Calculations on monoclinic La3Ga (space group P21/m) with r²SCAN yield a permittivity at 633 nm (ε1) of -9.7 and a permittivity at 633 nm (ε2) of 26.

Calculations on C20H20CoN2O8 (space group P-1) with HSE yield a calculated least direct gap of 2.65 eV.